Computed values

We ran PET-OMat-S (machine-learned potential) on a (110)-oriented surface of cubic Ru2TaTi (Fm-3m, cubic) (film 6.6 angstroms in thickness) and found that its surface energy per unit area is 2.22 J m⁻².
We ran PBEsol on the (100) surface of TaW (C2/m) (16.0 Å film) and found that its average nearest-neighbor distance is 2.705 Å, its geometric slab thickness excluding atomic radii is 14.32 Å and its shortest interatomic distance is 2.601 Å.
When orthorhombic BiZn (Pbca, orthorhombic) is calculated with PBE, the electronic DOS in a window of about ±0.4 eV centered on the Fermi energy is 0.122 states/eV per atom.
We ran LDA on monoclinic Al2GaYN4 (C2/m, monoclinic) (remark: doubtful: it includes the strain energy of another functional's geometry) and found that its E_form is -1.25 eV atom⁻¹.
When GeSn2SiO8 (P2/m) is calculated with rigid-ion Morse (force field), the atomic volume is 10.4 Å3/atom.
We ran PBE on Au substituting for Pd in orthorhombic PdScSb (Imm2, orthorhombic) (at a (110) biaxial strain of +0.75% (ordered structure's axes), site fraction 1/8) (remark: doubtful) and found that its net spin magnetization integrated over the cell is 0.000 Bohr magnetons and its maximum site-projected spin moment is 0.000 Bohr magnetons.
We ran PBE+D3(BJ) on a (100)-oriented surface of orthorhombic Al2InP3 (Cmc21, orthorhombic) (film 12.0 angstroms in thickness) and found that its IP is 5.72 eV.
When Ti3CN2 (Immm) is calculated with WC, the electronic DOS in a window of about ±0.2 eV centered on the Fermi energy is 0.361 states/eV per atom.
When cubic MoC (F-43m, cubic) is calculated with PBE (remark: doubtful: it includes the strain energy of another functional's geometry), the E_form is 0.40 eV atom⁻¹. As measured, MoC (simple hexagonal, P-6m2) has a formation enthalpy of -8.4 kJ/mol, or -0.0435 eV/atom (298 K).
We ran PBE on orthorhombic AuPb3Ag3Sb (Pmm2, orthorhombic) and found that its electronic DOS in a window of about ±0.4 eV centered on the Fermi energy is 0.387 states/eV per atom.
We ran PBE on cubic TiHfSrBaO6 (F-43m, cubic) (remark: doubtful: the cell and its end members may not have kept one structure) and found that its alloy formation enthalpy from the R3m parent compounds BaSrTi2O6 and BaSrHf2O6 is 5.520 meV/atom.
We ran revPBE+D3(BJ) on a (11-20)-oriented surface of rhombohedral GaLaO3 (film 11.1 angstroms in thickness) and found that its electron affinity χ is 3.06 eV.
When In substituting for Ag (3-fold site) in trigonal Pb2Ag5O6 (P-31m, trigonal) (substitution level 1/10) is calculated with PET-MAD-S 1.6 (machine-learned potential), the substitution energy is -1.46 eV.
When Ga3Se2S (Cm) is calculated with PET-MAD-S 1.6+D3(BJ) (machine-learned potential), the atomic volume is 23.4 Å3/atom.
We ran AM05 on a (110)-oriented surface of tetragonal SiO2 (I-4, tetragonal) (film 18.8 angstroms in thickness) and found that its computed E_g is 3.95 eV. As measured, bulk SiO2 (α-quartz, P3121) has a band gap of 8.9 eV.
We ran PBE on the (001) surface of MoSi2-type Ti2Zn (I4/mmm) (10.7 Å film) and found that its electronic DOS in a window of about ±0.2 eV centered on the Fermi energy is 1.362 states/eV per atom.